| Compound | Space group | Theory | Remark | Enthalpy of mixing ΔH_mix from the Cm end members Ru3Co4Ag and Ru3Co4Cu [meV atom⁻¹] |
|---|---|---|---|---|
| Ru6Co8CuAg | P1 | r2SCAN | doubtful: it includes the strain energy of another functional's geometry | 4.856 |